Computed values

N_C in 3C-SiC was studied in HSE06, where its total magnetic moment in charge state +1 equals 0 μB.
The (Cu_i–C_O) defect complex in alpha-Al2O3 (space group R-3c, #167) was studied in HSE06 (remark: the host may rearrange around C_O–Cu_i(-3); a level of C_O–Cu_i may be missing), where its total magnetic moment in charge state -3 equals 0 μB.